r2SCAN run on AlCu2InO4 [P-3m1] finished: computed max. energy gap near E_F = 0.879 eV, computed E_LUMO − E_HOMO = 0.879 eV